Computed values

We ran HSE06@PBE on 2H-tungsten(IV) selenide (P6₃/mmc) (+1% (0001) biaxial strain) and found that its calculated band gap is 1.25 eV. Experimentally, unstrained WSe2 (P63/mmc) has a band gap of 1.2 eV (indirect).